DFT results

With PBEsol on HSE06 geometries, we obtain for the La-H pair (La_Hf–H_i) in HfZrO4 (HZO) (space group Pc) (polar orthorhombic phase, Hf and Zr in alternate (001) planes, charge +1, spin 1/2, about C1 symmetry, nucleus: O with 1 O at 2.07 Å, 2 Hf at 2.20 to 2.25 Å and 2 Zr at 2.20 to 2.35 Å, 2.07 Å from the atom with the most spin) (remark: a lower, rearranged state exists) a Fermi contact hyperfine coupling a_iso of ¹⁷O of -47.7 MHz, an anisotropic part b of the ¹⁷O hyperfine interaction (A∥ = a_iso + 2b) of -56.9 MHz, an e²qQ/h for ¹⁷O of -5.24 MHz and a Voronoi spin population of the atom of 0.359 electrons.
Calculations on a Hg substitutional on Ti in rutile titanium dioxide (charge -1, spin 1/2, about Ci symmetry, nucleus: O with 2 Ti at 1.89 to 1.90 Å and 1 Hg at 2.11 Å, 2.11 Å from the atom with the most spin, mean of 2 alike) with PBEsol on HSE06 geometries (remark: this charge is never the stable one) yield a Fermi contact hyperfine coupling a_iso of ¹⁷O of -26.0 MHz, an anisotropic part b of the ¹⁷O hyperfine interaction (A∥ = a_iso + 2b) of -9.32 MHz, an e²qQ/h for ¹⁷O of -4.28 MHz and a Voronoi spin population of the atom of 0.061 electrons.
With DD-PBE0 on HSE06 geometries, we obtain for the Al-S pair (Al_Si–S_O) in alpha-quartz silica (charge +2, spin 1/2, about C1 symmetry, nucleus: O with 1 S at 1.58 Å and 1 Si at 1.74 Å, 1.58 Å from the atom with the most spin) a Fermi contact hyperfine coupling a_iso of ¹⁷O of -27.3 MHz, an anisotropic part b of the ¹⁷O hyperfine interaction (A∥ = a_iso + 2b) of -29.2 MHz, an e²qQ/h for ¹⁷O of -10.1 MHz and a Voronoi spin population of the atom of 0.156 electrons.
Calculations on Ti on Hf's site in HfO2 (space group Pca21) (charge -1, spin 1/2, about C1 symmetry, nucleus: O with 3 Hf at 2.09 to 2.20 Å and 1 Ti at 2.18 Å, 2.18 Å from the atom with the most spin) with HSE06 hybrid DFT (remark: the electron may be partly the host's own) yield a Fermi contact hyperfine coupling a_iso of ¹⁷O of 1.82 MHz, an anisotropic part b of the ¹⁷O hyperfine interaction (A∥ = a_iso + 2b) of -2.04 MHz, an e²qQ/h for ¹⁷O of -1.54 MHz, an asymmetry of the EFG tensor of 0.49, a Voronoi spin population of the atom of 0.013 electrons and a net p-electron spin within the atom's projector augmented-wave sphere of 0.001 electrons.
With r2SCAN on HSE06 geometries, we obtain for the N-N pair (N_O–N_O) in A-type lanthanum oxide (charge +3, spin 1/2, on the O site with 4 La at a mean 2.39 Å and the O site with 4 La at a mean 2.39 Å, about Ci symmetry, nucleus: O with 6 La at 2.55 to 2.92 Å, 3.29 Å from the atom with the most spin, mean of 4 alike) (remark: in a test radical the isotropic part was over 25% off the all-electron value) a Fermi contact hyperfine coupling a_iso of ¹⁷O of -2.21 MHz and an anisotropic part b of the ¹⁷O hyperfine interaction (A∥ = a_iso + 2b) of -1.63 MHz.
With PBEsol on HSE06 geometries, we obtain for C on O's site next to Mg on Zr's site in monoclinic ZrO2 (space group P21/c) (charge +1, spin 1/2, on the O site with 3 Zr at a mean 2.09 Å, about C1 symmetry, nucleus: O with 1 C at 1.40 Å and 2 Zr at 2.12 to 2.17 Å, 1.4 Å from the atom with the most spin) (remark: this charge is never the stable one) a Fermi contact hyperfine coupling a_iso of ¹⁷O of -2.17 MHz, an anisotropic part b of the ¹⁷O hyperfine interaction (A∥ = a_iso + 2b) of -14.2 MHz, an e²qQ/h for ¹⁷O of -5.80 MHz and a Voronoi spin population of the atom of 0.094 electrons.
Calculations on the Ca-Cu pair (Ca_Al–Cu_i) in α-alumina (space group R-3c) (charge +2, spin 1, about C1 symmetry, nucleus: O with 1 Cu at 1.87 Å, 3 Al at 1.88 to 2.10 Å and 1 Ca at 2.33 Å, 1.87 Å from the atom with the most spin) with HSE06 hybrid DFT yield a Fermi contact hyperfine coupling a_iso of ¹⁷O of -18.7 MHz, an anisotropic part b of the ¹⁷O hyperfine interaction (A∥ = a_iso + 2b) of -17.8 MHz, an e²qQ/h for ¹⁷O of -3.91 MHz, an asymmetry of the EFG tensor of 0.63, a Voronoi spin population of the atom of 0.192 electrons and a l = 0 projected spin population in the atom's PAW sphere of 0.006 electrons.
Calculations on the F-N pair (F_O–N_O) in MgO (magnesium oxide) (space group Fm-3m) (charge +1, spin 1/2, about C2 symmetry, nucleus: O with 6 Mg at 2.09 to 2.11 Å, 3.02 Å from the atom with the most spin, mean of 2 alike) with DD-PBE0 on HSE06 geometries yield a Fermi contact hyperfine coupling a_iso of ¹⁷O of -0.82 MHz, an anisotropic part b of the ¹⁷O hyperfine interaction (A∥ = a_iso + 2b) of -1.36 MHz and a Voronoi spin population of the atom of 0.006 electrons.